First-principles data

compound, symmetry, case, theory, remark, principal ¹⁷⁷Hf hyperfine value (smallest in size) [MHz], principal ¹⁷⁷Hf hyperfine value (middle in size) [MHz], principal ¹⁷⁷Hf hyperfine value (largest in size) [MHz]
monoclinic HfO2, P2_1/c, "defect pair of a Lu substitutional on Hf and a C substitutional on O, charge 0, spin 1/2, on the O site with 3 Hf at a mean 2.08 Å, about C1 symmetry, nucleus: Hf with 7 O at 2.04 to 2.24 Å, 3.14 Å from the atom with the most spin", DFT-HSE06, the isotropic part lacks core polarization, 22.3, 22.8, 27.6